When LuCuSe2 [R-3m, No. 166] is calculated with rev-vdW-DF2, the formation enthalpy is -1.1 eV atom⁻¹.
We ran DFT-LDA on Sc4Se3STe2 [C2, No. 5] and found that its formation enthalpy is -1.6 eV atom⁻¹.
When TiHfSb [I4/mmm, No. 139] is calculated with WC (remark: doubtful: it includes the strain energy of another functional's geometry), the formation enthalpy is -0.4 eV atom⁻¹.
When BaSrZnAl [R3m, No. 160] is calculated with DFT (PBEsol), the formation enthalpy is -0.2 eV atom⁻¹.